formula	case	functional	remark	core-level Co 2p3/2 binding energy (from the Fermi level, calibrated to one measured line) [eV]
bare Co(0001)	surface Co atom (bonded to H and 9 Co; level with the adsorbate-free surface's top heavy atom; one of 4 alike) beside reacted SiH2Cl2 (split into Cl2Si (on Co) and 2 × H (on Co)), coverage 1.19 per nm²	r²SCAN ΔSCF on r²SCAN+rVV10 geometries	its lab check passed, but had no case like this; its calibration, in a metal, may not carry over; other products may be lower; about the mean of a spin-split line	778.39
clean CoSi₂(111) surface with Si–Co–Si trilayer termination	surface Co atom (bonded to 7 Si, and to C of the adsorbate; 0.5 Å below the adsorbate-free surface's top heavy atom) beside reacted hexafluorobutadiene (split into C4F5 (on Co and Si) and F (on Si)), coverage 0.91 per nm²	PBEsol ΔSCF on r²SCAN+rVV10 geometries	its lab check passed, but had no case like this; its calibration, in a metal, may not carry over; other products may be lower	778.68